Simulation summary

crystal; space group; theory; real part ε1 of the complex permittivity for 633 nm light; imaginary permittivity ε″ at 633 nm
Mo₂SbS₂; P2₁/m, monoclinic; r2SCAN; 15; 8.9
Ni4Cu3Si; I4/mmm; r2SCAN; -9.5; 18
Pd2PtSe4; Imma; r2SCAN; -1.5; 21
InZnNi₄Hf₂; P3̄m1, trigonal; r2SCAN; -0.43; 14